First-principles data

| formula | symmetry | theory | formation energy [eV per atom] |
|---|---|---|---|
| K2HfH2F4 | Amm2 | SevenNet-l3i5 (machine-learned potential) | -2.34 |